First-principles data

A 2D slab of AlIn3Ga2Se6 was studied in DFT-HSE06 (remark: doubtful), where its electron affinity equals 3.80 eV.